First-principles data

## AuIn3Sr2 (Cm)
HSE06 hybrid DFT results
density of states N(E) averaged over approximately EF ± 0.2 eV: 0.401 states/eV per atom